First-principles data

HISS+SOC run on Al3GaTeSe2S in #6 (remark: doubtful: it includes the strain energy of another functional's geometry) finished: energy of mixing from Ga4TeSe2S and Al4TeSe2S in the Pm structure = -16.04 meV/atom
HISS+SOC run on AlGa3TeSe2S in #6 (remark: doubtful: it includes the strain energy of another functional's geometry) finished: energy of mixing from Ga4TeSe2S and Al4TeSe2S in the Pm structure = 4.138 meV/atom